Computed values

Q: What does r2SCAN+rVV10 give for Cl8 H2 Pd1 Tl1 [#2]?
A: The electron effective mass is 9.70 electron masses.